Formula & System & Theory & Remark & Back-bond strength as mean ICOHP before modification, O–Zn bonds that stay intact at surface O bonding to 1 added H [eV] & Post-modification mean ICOHP of surviving back bonds to Zn at surface O bonded to 1 added H [eV] \\
\hline
initially bare wurtzite ZnO(10-10), after adsorbing 8.9 HCl per nm² & 1.34 nm² cell & r²SCAN+rVV10 & a rebuilt layer, which a real surface needn't reach; from a provisional projection & -2.33 & -2.00 \\